Computed values

A Si dangling bond (backed by two Si and one Ge, a centre of the Pb family) near the interface of SiO$_{2}$/Si$_{0.75}$Ge$_{0.25}$(001) strained to Si (0.9 Å into the Si0.75Ge0.25 from interface 1, total charge 0, reaction: Si• + H2O → Si-OH + H) was studied in HISS + transition-state theory with a kT/h prefactor (remark: one path at one site in one model; the released atom ends up bonded, not free; not checked against measurements), where its log10 k$_{f}$ (k$_{f}$ in s⁻¹, ZPE-corrected) at 125 °C equals 1.3 and its log10 k$_{f}$ (k$_{f}$ in s⁻¹, ZPE-corrected) at 400 °C equals 6.3. Within r2SCAN+rVV10 + transition-state theory with a kT/h prefactor, a regular Si-N bond near the interface of Si3N4 on the polar faces of GaN (1.1 Å into the amorphous Si3N4 from interface 2, the N face, (000-1), of GaN against Si3N4, total charge 0, reaction: Si-N + H2O → Si-OH + H-N) (remark: one path at one site in one model; the bonds that change differ from those named; an end point may not be fully relaxed; may include a change elsewhere in the stack; more than one step, with one saddle converged; not checked against measurements) is found to have a log10 k$_{f}$ (k$_{f}$ in s⁻¹, ZPE-corrected) at 125 °C of -8.0 and a log10 k$_{f}$ (k$_{f}$ in s⁻¹, ZPE-corrected) at 400 °C of 0.7. Within HISS + transition-state theory with a kT/h prefactor, an O vacancy near the interface of amorphous SiO2 on amorphous InGaZnO4 (model 2) (2.3 Å into the amorphous InGaZnO4 from interface 1, total charge +2, reaction: H in the O vacancy + H on a nearby anion → the vacancy + H2) (remark: one path at one site in one model; an end point may not be fully relaxed; may include a change elsewhere in the stack; the path dips below its start; the reactants have a lower arrangement; no saddle lies above both ends; not checked against measurements) is found to have a log10 k$_{f}$ (k$_{f}$ in s⁻¹, ZPE-corrected) at 125 °C of -3.6 and a log10 k$_{f}$ (k$_{f}$ in s⁻¹, ZPE-corrected) at 400 °C of 3.4. oxygen vacancy (V_O) close to the interface between amorphous HfO$_{2}$ and amorphous In$_{3}$GaZn$_{2}$O$_{8}$ (1.2 Å into the amorphous In3GaZn2O8 from interface 1, total charge 0, reaction: the O vacancy + H2 → 2 H on its cations) was studied in r2SCAN+rVV10 + transition-state theory with a kT/h prefactor (remark: one path at one site in one model; not checked against measurements), where its log10 k$_{f}$ (k$_{f}$ in s⁻¹, ZPE-corrected) at 125 °C equals -1.6, its log10 k$_{f}$ (k$_{f}$ in s⁻¹, ZPE-corrected) at 400 °C equals 4.5, its log10 of the backward rate constant in s⁻¹, including ZPE correction, at 125 °C equals -6.8 and its log10 of the backward rate constant in s⁻¹, including ZPE correction, at 400 °C equals 1.5. Within RPBE + transition-state theory with a kT/h prefactor, an Si2N• center near the Si$_{3}$N$_{4}$/Si(001) interface (1.6 Å into the amorphous Si3N4 from interface 2, total charge 0, reaction: N-H → bare N + H in a nearby bond) (remark: one path at one site in one model; not checked against measurements) is found to have a log10 k$_{f}$ (k$_{f}$ in s⁻¹, ZPE-corrected) at 125 °C of -20.2, a log10 k$_{f}$ (k$_{f}$ in s⁻¹, ZPE-corrected) at 400 °C of -6.4, a log10 of the backward rate constant in s⁻¹, including ZPE correction, at 125 °C of 3.9 and a log10 of the backward rate constant in s⁻¹, including ZPE correction, at 400 °C of 7.8. an undercoordinated C atom substituting for Si in the topmost layer and bonded only to three C near the boundary between SiO$_{2}$ and the polar faces of 4H-SiC (model 4) (0.9 Å into the 4H-SiC from interface 1, the Si face, (0001), of 4H-SiC against SiO2, total charge 0, reaction: C-H → bare C + H on a nearby anion) was studied in RPBE + transition-state theory with a kT/h prefactor (remark: one path at one site in one model; the same calculation in HSE06 missed its lab check), where its log10 k$_{f}$ (k$_{f}$ in s⁻¹, ZPE-corrected) at 125 °C equals -34.5 and its log10 k$_{f}$ (k$_{f}$ in s⁻¹, ZPE-corrected) at 400 °C equals -14.9. Within HSE06 + transition-state theory with a kT/h prefactor, a near-interface O vacancy in HfO$_{2}$/SiO$_{2}$/strained Si$_{0.75}$Ge$_{0.25}$(001) (in-plane lattice constant of Si) (2.6 Å into the amorphous SiO2 from interface 1, the upper (001) face of Si0.75Ge0.25 against SiO2, total charge +1, reaction: among the atoms of Si-H-Si, a step that breaks Si-H and forms O-H) (remark: one path at one site in one model; a more direct path may be much lower; not checked against measurements) is found to have a log10 k$_{f}$ (k$_{f}$ in s⁻¹, ZPE-corrected) at 125 °C of -18.4, a log10 k$_{f}$ (k$_{f}$ in s⁻¹, ZPE-corrected) at 400 °C of -5.4, a log10 of the backward rate constant in s⁻¹, including ZPE correction, at 125 °C of -2.9 and a log10 of the backward rate constant in s⁻¹, including ZPE correction, at 400 °C of 3.8. near-interface regular oxygen atom, a-Al$_{2}$O$_{3}$ on a-InGaZnO$_{4}$ (2.4 Å into the amorphous InGaZnO4 from interface 1, total charge +1, reaction: O-H → H on another O, sought towards the channel's middle) was studied in r2SCAN + transition-state theory with a kT/h prefactor (remark: one path at one site in one model; may include a change elsewhere in the stack; an end point may not be fully relaxed; not checked against measurements), where its log10 k$_{f}$ (k$_{f}$ in s⁻¹, ZPE-corrected) at 125 °C equals 10.9 and its log10 k$_{f}$ (k$_{f}$ in s⁻¹, ZPE-corrected) at 400 °C equals 12.0.